First-principles data

According to r²SCAN, Cd2ZnS3 (space group P3m1) has an atomic volume of 23.4 Å^3/atom.
At the DD-r2SCANH level, Pb2TeBrCl (space group C2/m) shows a calculated bandgap energy of 2.68 eV.